Calculations on the gas-phase dissociative electron attachment e⁻ + GaCl2(NEt2) → GaCl2 + NEt2⁻ with PBE0-D3(BJ)//ωB97X-D3(BJ) (remark: not checked against measurements) yield a minimum energy thermochemically required for the reaction at 0 K of 2.40 eV.
Calculations on the gas-phase dissociative electron attachment e⁻ + GaMe(NHMe) → Ga(NHMe) + CH3⁻ with ωB97M-V//ωB97X-D3(BJ) (remark: not checked against measurements) yield a minimum energy thermochemically required for the reaction at 0 K of 1.05 eV.
Calculations on the gas-phase dissociative electron attachment e⁻ + GeF2Cl → GeF2 + Cl⁻ with r2SCAN-D4//ωB97X-D3(BJ) (remark: not checked against measurements) yield a minimum energy thermochemically required for the reaction at 0 K of -1.71 eV.
Calculations on dissociative electron capture by gaseous CCl2Br to give CClBr⁻ and atomic chlorine with r2SCAN-D4//ωB97X-D3(BJ) (remark: not checked against measurements) yield a minimum energy thermochemically required for the reaction at 0 K of 1.15 eV.
With CCSD(T)//ωB97X-D3(BJ), we obtain for the gas-phase dissociative electron attachment e⁻ + GeH3Ph → GeH2Ph⁻ + H (remark: not checked against measurements) a minimum energy thermochemically required for the reaction at 0 K of 1.78 eV.
With PBE0-D3(BJ)//ωB97X-D3(BJ), we obtain for e + RhO(OH) → OH + RhO+ + 2e (dissociative ionization, gas phase) (remark: not checked against measurements) a minimum energy thermochemically required for the reaction at 0 K of 11.77 eV.
Calculations on the gas-phase dissociative electron attachment e⁻ + GeCl(NMe2)2 → GeCl(NMe2)⁻ + NMe2 with B2GP-PLYP-D3(BJ)//ωB97X-D3(BJ) (remark: not checked against measurements) yield a minimum energy thermochemically required for the reaction at 0 K of 0.46 eV.
With CCSD(T)//ωB97X-D3(BJ), we obtain for the gas-phase dissociative ionization e⁻ + Cu(CO)3 → Cu(CO)2 + CO⁺ + 2 e⁻ (remark: not checked against measurements) a minimum energy thermochemically required for the reaction at 0 K of 14.88 eV.